DFT results

LuMo₅ (P4/mmm), +0.5% uniaxial strain parallel to [100]
functional: HSE12+SOC
theoretical band gap: 0.00 eV

ZrIrAgIn (F4̄3m), in the unit cell of ZrIrCuIn
functional: LDA
density of states within about 0.2 eV of the Fermi level: 0.690 states/eV per atom
mean Fermi velocity: 3.818 10⁵ m/s